- a-SiO2 surface with 4.1 Si-CH3 moieties per nm², one impact of a neutral 25 eV Ar atom, incident along the normal, on a line that passes 1.54 Å from O 3.2 Å below the top and 1.40 Å from O 5.8 Å below the top, slab at 0 K, depths below the host's highest atom, negative above it: r2SCAN molecular dynamics (remark: one trajectory, not a mean; a learned potential made the glass) depth of the projectile (at 1.2 fs) -2.29 Å, depth of the projectile (at 7.1 fs) -1.64 Å, depth of the projectile (at 13 fs) -0.99 Å, depth of the projectile (at 18.9 fs) -0.34 Å, depth of the projectile (at 24.8 fs) 0.31 Å, depth of the projectile (at 30.7 fs) 0.95 Å